Calculated properties

| crystal | space group | theory | powder SHG coefficient [pm/V] | maximum SHG coefficient d for parallel pump and harmonic polarizations [pm/V] | Miller δ [pm/V] |
|---|---|---|---|---|---|
| BaZnSnS4 | Fdd2 | r²SCAN | 7.42 | 9.68 | 0.123 |